Q: What does HSE06 give for the (100) face of francium tin iodide (Fr2SnI4) (I4/mmm) (15.3-Å-thick slab)?
A: The mean distance to the nearest neighbour is 3.337 Å, the distance between the film's outermost nuclei is 12.65 Å and the shortest distance between two atoms is 2.973 Å.

Task: estimate the r²SCAN result for the (100) surface of CsRbCaCl4 (I4mm) (8.0 Å film).
Answer: mean distance to the nearest neighbour 2.877 Å, distance between the film's outermost nuclei 5.829 Å and shortest distance between two atoms 2.655 Å

Task: estimate the r²SCAN result for the (010) face of hafnium palladium silicide (HfPdSi) (P2_1/m) (7.8-Å-thick slab).
Answer: mean distance to the nearest neighbour 2.535 Å, distance between the film's outermost nuclei 6.121 Å and shortest distance between two atoms 2.419 Å

Q: What does r²SCAN give for the (0001) face of Fe-Ni compound Fe7Ni2 (P-3m1) (7.3-Å-thick slab)?
A: The mean distance to the nearest neighbour is 2.384 Å, the distance between the film's outermost nuclei is 6.350 Å and the shortest distance between two atoms is 2.355 Å.

Q: What does PBEsol give for a (11-20) film of MgCN2 (about 8 Å thick, with Zn for the outermost Mg)?
A: The mean distance to the nearest neighbour is 1.443 Å, the height between the outermost atoms is 6.556 Å and the distance from a replaced site to the nearest atom of the rest of the film is 1.976 Å.

Q: What does r²SCAN give for the (010) face of Fe-Pt-Ni compound FePt3Ni4 (Immm) (5.6-Å-thick slab)?
A: The mean distance to the nearest neighbour is 2.541 Å, the distance between the film's outermost nuclei is 3.892 Å and the shortest distance between two atoms is 2.480 Å.

Q: What does r²SCAN give for the (11-20) face of Ni-Ag-Cu compound NiAgCu2 (R3m) (6.6-Å-thick slab)?
A: The mean distance to the nearest neighbour is 2.455 Å, the distance between the film's outermost nuclei is 5.814 Å and the shortest distance between two atoms is 2.327 Å.

Q: What does r²SCAN give for the (11-20) face of ordered CdS0.2Te0.8 (R3m) (6.8-Å-thick slab)?
A: The mean distance to the nearest neighbour is 2.705 Å, the distance between the film's outermost nuclei is 5.077 Å and the shortest distance between two atoms is 2.477 Å.

Q: What does r²SCAN give for the (100) face of hafnium titanium bismuth antimonide (Hf2Ti2BiSb) (I4mm) (7.9-Å-thick slab)?
A: The mean distance to the nearest neighbour is 2.860 Å, the distance between the film's outermost nuclei is 7.015 Å and the shortest distance between two atoms is 2.676 Å.

Q: What does r²SCAN give for the (001) face of Sr-In-Bi compound SrIn2Bi (Pmmn) (15.2-Å-thick slab)?
A: The mean distance to the nearest neighbour is 3.176 Å, the distance between the film's outermost nuclei is 13.52 Å and the shortest distance between two atoms is 2.903 Å.

Q: What does HSE06 give for the (010) face of ordered Mg0.5Zn0.5S0.75Te0.25 (Cm) (4.0-Å-thick slab)?
A: The mean distance to the nearest neighbour is 2.328 Å, the distance between the film's outermost nuclei is 3.417 Å and the shortest distance between two atoms is 2.254 Å.

Q: What does r²SCAN+rVV10 give for a sheet of CoS2O6F2 (P-3) (2 layers)?
A: The mean distance to the nearest neighbour is 1.524 Å and the height between the outermost atoms is 12.90 Å.

Q: What does r²SCAN give for the (110) face of Ti-Ru-Pt-Al compound TiRuPtAl (P4mm) (6.6-Å-thick slab)?
A: The mean distance to the nearest neighbour is 2.556 Å, the distance between the film's outermost nuclei is 4.579 Å and the shortest distance between two atoms is 2.469 Å.

Q: What does r²SCAN give for the (110) face of V-Al compound V3Al (P4/mmm) (6.5-Å-thick slab)?
A: The mean distance to the nearest neighbour is 2.520 Å, the distance between the film's outermost nuclei is 4.478 Å and the shortest distance between two atoms is 2.444 Å.

Task: estimate the r²SCAN result for the (10-10) face of Ta-Mo compound TaMo5 (P-3m1) (15.5-Å-thick slab).
Answer: mean distance to the nearest neighbour 2.651 Å, distance between the film's outermost nuclei 13.93 Å and shortest distance between two atoms 2.497 Å

Task: estimate the HSE06 result for the (11-20) face of MgAs2O6 (P-31m) (7.2-Å-thick slab).
Answer: mean distance to the nearest neighbour 1.794 Å, distance between the film's outermost nuclei 6.589 Å and shortest distance between two atoms 1.670 Å

Q: What does r²SCAN give for the (010) face of strontium iridium copper silicide (Sr2Ir2CuSi3) (Amm2) (6.3-Å-thick slab)?
A: The mean distance to the nearest neighbour is 2.559 Å, the distance between the film's outermost nuclei is 4.671 Å and the shortest distance between two atoms is 2.333 Å.

Q: What does r²SCAN give for the (10-10) face of Ca-Ag compound Ca2Ag (P-62m) (14.1-Å-thick slab)?
A: The mean distance to the nearest neighbour is 3.102 Å, the distance between the film's outermost nuclei is 12.72 Å and the shortest distance between two atoms is 2.931 Å.

Q: What does r²SCAN give for the (100) face of FeAsO4 (Pmn2_1) (11.6-Å-thick slab) (remark: not the ground state)?
A: The mean distance to the nearest neighbour is 1.737 Å, the distance between the film's outermost nuclei is 11.20 Å and the shortest distance between two atoms is 1.670 Å.

Task: estimate the PBEsol result for the (010) surface of SrSnS2 (P21/m) (10.4 Å film).
Answer: mean distance to the nearest neighbour 2.717 Å, distance between the film's outermost nuclei 8.165 Å and shortest distance between two atoms 2.453 Å

Task: estimate the r²SCAN result for the (100) face of Li2CN2 (I4/mmm) (5.5-Å-thick slab).
Answer: mean distance to the nearest neighbour 1.533 Å, distance between the film's outermost nuclei 3.545 Å and shortest distance between two atoms 1.230 Å

Q: What does PBEsol give for the (100) surface of SrAgIn2Sn (I4mm) (6.9 Å film)?
A: The mean distance to the nearest neighbour is 2.905 Å, the distance between the film's outermost nuclei is 5.272 Å and the shortest distance between two atoms is 2.720 Å.

Task: estimate the PBEsol result for the (001) face of Sr3GeO (Pnma) (3.5-Å-thick slab).
Answer: mean distance to the nearest neighbour 2.557 Å, distance between the film's outermost nuclei 2.153 Å and shortest distance between two atoms 2.393 Å

Q: What does PBEsol give for the (100) face of ordered Ni2Ge0.5Si0.5 (Pmn2_1) (5.6-Å-thick slab)?
A: The mean distance to the nearest neighbour is 2.314 Å, the distance between the film's outermost nuclei is 4.128 Å and the shortest distance between two atoms is 2.244 Å.